First-principles data

r2SCAN on r2SCAN+rVV10 geometries predicts that a C atom (bonded to O and 2 C; one of 2 alike) of intact adsorbed acetylacetone (enol) on α-Al2O3(1-102) after hydroxylation, with 4.1 OH/nm² in terminal and 4.1 OH/nm² in bridging positions (coverage 0.82 × 10¹⁴ cm⁻²) (remark: at best metastable, as a reacted form is lower; less sure, as electrons probably drifted into a level that the hole pulls down) has a final-state Bader charge of C, including the core-hole charge of -0.29 e and a number of electrons gained by the adsorbate on core-hole formation from Bader analysis, which overestimates the charge transfer of 0.23.
r2SCAN on r2SCAN+rVV10 geometries gives a C atom (bonded to 2 H and 2 C; C-C 1.52 to 1.54 Å) of intact adsorbed (benzene)(1,3-cyclohexadiene)ruthenium on dried amorphous SiO2, with strained, exposed Si and 1.4 free OH per nm² (coverage 0.69 per nm²) (remark: one small patch, and a learned potential made the glass; the surface is metastable, as it has a lower form) a ground-state Bader charge of C of 0.02 e, a final-state Bader charge of C, including the core-hole charge of -1.05 e and a number of electrons gained by the adsorbate on core-hole formation from Bader analysis, which overestimates the charge transfer of 0.09.
r2SCAN on r2SCAN+rVV10 geometries gives a C atom (in C6H6N; bonded to H and 2 C; one of 5 alike) of the adsorbed product of the step OH* + aniline → NHPh* + H2O on hydroxylated hexagonal La2O3(0001), with 10.0 OH per nm² (coverage 0.83 per nm²) (remark: one of several forms of this termination; the surface is metastable, as it has a lower form; the product may have lower forms; a little less sure, as it converged slowly) a final-state Bader charge of C, including the core-hole charge of -1.25 e and a number of electrons gained by the adsorbate on core-hole formation from Bader analysis, which overestimates the charge transfer of 0.15.
r2SCAN on r2SCAN+rVV10 geometries predicts that a C atom (in C6H16N2Zr; bonded to 3 H and C; one of 2 alike) of the adsorbed product of the step O-H* + O-Zr(NEtMe)3* → (O)2Zr(NEtMe)2* + HNEtMe (earlier: Zr(NEtMe)4 binds at O-H and loses NEtMe as HNEtMe) on amorphous InGaZnO4 bearing 6.9 OH groups per square nanometer (coverage 0.86 × 10¹⁴ cm⁻²) (remark: one small patch, and a learned potential made the glass; the surface is metastable, as it has a lower form; the product may have lower forms) has a ground-state Bader charge of C of 0.01 e, a final-state Bader charge of C, including the core-hole charge of -1.08 e, a number of electrons gained by the adsorbate on core-hole formation from Bader analysis, which overestimates the charge transfer of 0.10 and a highest minus lowest initial-state C 1s core-level shift (CLS) among like atoms of 0.25 eV.
r2SCAN on r2SCAN+rVV10 geometries predicts that a C atom (in C5HF6O2; bonded to 3 F and C; one of 2 alike) of reacted hexafluoroacetylacetone (enol) (split into C5HF6O2 (on Hf) and H (on O)) on aminated m-HfO2(001) with 3.8 bridging NH2/nm² and 3.8 bridging OH/nm² (coverage 0.95 × 10¹⁴ cm⁻²) (remark: the surface is metastable, as it has a lower form; other products may be lower) has a ground-state Bader charge of C of 1.84 e and a highest minus lowest initial-state C 1s core-level shift (CLS) among like atoms of 0.19 eV.
r2SCAN on r2SCAN+rVV10 geometries predicts that a C atom (bonded to H, 2 C and Hf; one of 5 alike) of intact adsorbed HfCp(NMe2)3 on bare Pnma-NiSi(010) (shortest cell edge along b) (coverage 0.44 × 10¹⁴ cm⁻²) (remark: the thin slab distorts; the surface is metastable, as it has a lower form; a charge-transfer final state, so the main line may lie higher) has a final-state Bader charge of C, including the core-hole charge of -1.28 e and a number of electrons gained by the adsorbate on core-hole formation from Bader analysis, which overestimates the charge transfer of 0.70.
r2SCAN on r2SCAN+rVV10 geometries gives a C atom (in C4H12GaN2; bonded to 3 H and N; C-N 1.44 Å; one of 2 alike) of the adsorbed product of the step O-H* + Ga(NMe2)3 → O-Ga(NMe2)2* + HNMe2 on hydroxylated wurtzite ZnO(0001) with a bridging OH density of 5.6 × 10¹⁴ cm⁻² (coverage 0.92 × 10¹⁴ cm⁻²) (remark: the slab has an unscreened polarization field; the product may have lower forms) a ground-state Bader charge of C of 0.38 e, a final-state Bader charge of C, including the core-hole charge of -0.73 e, a number of electrons gained by the adsorbate on core-hole formation from Bader analysis, which overestimates the charge transfer of 0.15 and a highest minus lowest initial-state C 1s core-level shift (CLS) among like atoms of 0.24 eV.
r2SCAN on r2SCAN+rVV10 geometries gives a C atom (bonded to 2 O and C) of intact adsorbed EtCOOH on Ir(111)-(2×2) with 0.25 ML of O in fcc sites (coverage 0.98 × 10¹⁴ cm⁻²) (remark: at best metastable, as a reacted form is lower) a ground-state Bader charge of C of 1.56 e, a final-state Bader charge of C, including the core-hole charge of 0.40 e and a number of electrons gained by the adsorbate on core-hole formation from Bader analysis, which overestimates the charge transfer of 0.81.